DFT results

Q: What does PBEsol ΔSCF on r2SCAN+rVV10 geometries give for an O atom (in C4H10GaO3; bonded to O and Ga; accepting an H bond from O) of the adsorbed product of the step O-GaEt2* + O3 → O-GaEt(OOOEt)* (earlier: GaEt3 binds at O-H and loses Et as C2H6) on low-cristobalite SiO2 (101) facet terminated by single silanols at 4.9/nm² (areal coverage of 0.61 per square nanometer) (remark: its lab check passed, but had no case like this; the product may have lower forms)?
A: The O 1s BE (vs. E_vac of the adsorbate-free surface, one-point calibration to experiment) is 537.71 eV and the O 1s BE shift from the substrate signal is -0.23 eV.

Q: What does PBE0-D3(BJ) on r2SCAN+rVV10 geometries give for the reaction W-O + H2 → W-H + H-O of one molecule with one W-O bond in amorphous WO3 (at one 2.02 Å bond picked as typical, with the attacked W bonded to 5 O, and the leaving O to 2 W at an angle of 170° to the bond) (remark: barely checked against measurements; a learned potential made the glass; its cells are open ones, with large voids; probably about 0.2 eV too low, to judge by coupled cluster on molecules; the search is unsure in glasses with a metal; reducing the cations instead may be far more favourable; the attacked bond doesn't fully break)?
A: The transition-state energy relative to the gas-phase molecule and pristine glass is 1.73 eV and the ΔE‡ relative to the molecule's lowest minimum beside the bond is 1.88 eV.

Q: What does r2SCAN+rVV10 give for sulfur adatom on a single layer of InSe in vacuum, with no substrate (remark: not checked against measurements)?
A: The formation energy in the 0 charge state from α-S is 1.24 eV.

Q: What does r2SCAN+rVV10 on r2SCAN geometries give for the recoil ejection of HfF from the surface of rearranged form of amorphous HfO2 with F, then modified (O replaced by 2 F: 1.7 per nm²) (collective outward-normal kick to HfF, 1 Hf-O and 6 Hf-F surface bonds, Hf 1.76 Å below the highest atom, 1.19 nm² cell, 0 K) (remark: not checked against measurements; a learned potential made the glass)?
A: The unrelaxed binding energy of HfF (cost of removal as a neutral unit, all atoms fixed) is 22.19 eV.

Q: What does RPBE//rev-vdW-DF2 give for the reaction Co(iPr-amd)2* → Co(CH3CH(CH3)NC(CH3)NC(CH3)CH3)(iPr-amd)* + H* on Co/Si-terminated CoSi(100) precovered with 3.8 I per nm² (1.56 nm² cell, iPr-amd: N,N'-diisopropylacetamidinate) (remark: the program warned about an electronic state; the search may have missed a lower arrangement of the layer; may be bound too weakly, as this method favours another spin; it binds differently on the clean surface)?
A: The coverage-induced shift of the transition-state energy from its clean-surface value, both relative to the gas phase is 1.60 eV.

Q: What does rev-vdW-DF2 give for an ordered monolayer of the thiol C11H24S (R-SH → RS* + ½ H2, R = undecyl) on bare NiAl(110) surface (areal density 4.33 nm⁻², 1-molecule supercell) (remark: this kind of calculation missed its lab check; such tilts were far too large)?
A: The tilt angle of the tails relative to the surface normal is 44 °.

Q: What does HISS give for a near-interface O vacancy complexed with 2 H atoms at a-SiO2/β-Ga2O3(-201) (site 1.0 Å deep in the β-Ga2O3 layer from interface 1) (remark: one site in one model; the passivant doesn't stay bonded at the defect; a nearby site is lower; a lower state of another sort isn't counted; includes a wider rearrangement of the stack; its depth differs with its charge; the same calculation in HSE06 missed its lab check)?
A: The ε(+4/+2) − E_VBM(β-Ga2O3) is 2.60 eV.

Task: estimate the HSE06 result for an Al vacancy near the interface of SiO2 on the polar faces of Al0.25Ga0.75N (5.8 Å into the Al0.25Ga0.75N from interface 1, the metal face, (0001), of Al0.25Ga0.75N against SiO2, at a site bonded to 4 N) (remark: one site in one model; the defect moves or rebonds away from this site; not converged with the cell's size; an unsure charge correction; this method missed its lab check).
Answer: effective U for charge state +3 1.03 eV

Q: What does r2SCAN+rVV10 give for a cluster of 4 Sb atoms on bare CoSi2(111) ending in Si-Co-Si (lowest-energy 3D or upright configuration)?
A: The shortest Sb-Sb distance in the cluster is 2.87 Å, the minimum distance to surface Si atoms is 2.59 Å, the Σq_Bader over the cluster atoms is 0.21 e, the Hirshfeld net spin population N↑ − N↓ of the cluster is 0.0 μB and the adhesion energy of the cluster to the support, without cluster relaxation energy (positive = attractive) is 8.59 eV.

Task: estimate the HSE06 ΔSCF on r2SCAN+rVV10 geometries result for a C atom (bonded to 3 H and C; one of 6 alike) of intact adsorbed In(acac)3 on hydroxylated α-Al2O3(0001) termination with 15.3 μ-OH/nm² (areal coverage of 0.73 per square nanometer) (remark: its lab check passed, but had no case like this).
Answer: C 1s BE (vs. E_vac of the adsorbate-free surface, one-point calibration to experiment) 289.63 eV

Task: estimate the HSE06-D3(BJ)//r2SCAN+rVV10 result for the reaction SnH2* → SnH* + H* (decomposition of an adsorbed fragment; the group's H moves to a surface Si atom that is two bonds from its site) bridging the two atoms of one dimer (Si and Si) on otherwise clean Si0.5Ge0.5(001)-(2×1) coherently strained to Si (−2.0% strain) (2.36 nm² simulation cell) (remark: r2SCAN+rVV10 missed its lab check on barriers; may be too high, as neighbouring dimers tilt alike at a saddle; may include a dimer's change of tilt; one random arrangement of the alloy).
Answer: E_act 0.54 eV and reverse activation barrier E_a(rev) 1.13 eV

Task: estimate the transition-state theory on rev-vdW-DF2//r2SCAN+rVV10 result for the reaction SiH3Cl(g) → SiH3* + Cl* (dissociative adsorption) at the two atoms of one dimer (bare Ge and bare Ge) on chlorine-passivated (2×1) reconstruction of the germanium (001) surface, outside the reaction site (2.56 nm² simulation cell) (remark: r2SCAN+rVV10 missed its lab check on barriers).
Answer: log₁₀ of the rate of crossing the barrier from the gas, per free site, in s⁻¹, at p = 1 Torr and T = 300 °C 0.5, log₁₀ of the rate of crossing the barrier from the gas, per free site, in s⁻¹, at p = 1 Torr and T = 400 °C 0.7, log₁₀ of the rate of crossing the barrier from the gas, per free site, in s⁻¹, at p = 1 Torr and T = 500 °C 0.9, log10 of the rate constant in s⁻¹ from the adsorbed state at 300 °C 5.8, log10 of the rate constant in s⁻¹ from the adsorbed state at 400 °C 6.7 and log10 of the rate constant in s⁻¹ from the adsorbed state at 500 °C 7.4

Task: estimate the RPBE on r2SCAN+rVV10 geometries result for a wurtzite-phase Al0.67Sc0.33N (0001) layer between two grounded Ti-terminated TiN (111) contacts (8 cation planes thick, ordered alloy with zigzag chains of the rarer cation, rock-salt TiN strained to fit the film, abrupt single-domain model, with Sc in place of all the outermost cations at its top interface, polarized toward the top interface) (remark: not checked against measurements; the electrode is strained by up to 5.6%).
Answer: out-of-plane electric field E_z inside the film (negative if antiparallel to P) 4.7 MV/cm

Task: estimate the detailed balance with unit sticking on r2SCAN+rVV10//rev-vdW-DF2 result for AlH3 adsorbed on the Al/Ru termination of RuAl(110) (remark: the same calculation in rev-vdW-DF2 missed its lab check on binding energies; the slab's lower magnetic state isn't used).
Answer: log₁₀ of the desorption rate coefficient in s⁻¹ at 200 °C -30.0, log₁₀ of the desorption rate coefficient in s⁻¹ at 300 °C -22.1 and log₁₀ of the desorption rate coefficient in s⁻¹ at 400 °C -16.5

Q: What does DD-PBE0 on HSE06 geometries give for a Si antisite on the N site adjacent to a Mg substitutional on Si in β-silicon nitride (charge 0, spin 1/2, on the N site with 3 Si at a mean 1.73 Å, about Cs symmetry, nucleus: Si with 3 N at 1.87 to 1.99 Å, part of the defect, 4.6 Å from the atom with the most spin)?
A: The atomic spin population (Voronoi partitioning) is 0.001 electrons.

Q: What does transition-state theory on RPBE with r2SCAN+rVV10's prefactor give for Re_1 on Cu(110) (remark: the same calculation in r2SCAN+rVV10 missed its lab check on barriers; the adatom is metastable, as it's lower once it enters or rearranges the surface; functionals disagree on its spin)?
A: The single-path hopping rate in the second most favourable direction at 25 °C is 1.7e-13 s⁻¹, the single-path hopping rate in the second most favourable direction at 100 °C is 2.1e-08 s⁻¹, the single-path hopping rate in the second most favourable direction at 250 °C is 0.013 s⁻¹ and the single-path hopping rate in the second most favourable direction at 400 °C is 21 s⁻¹.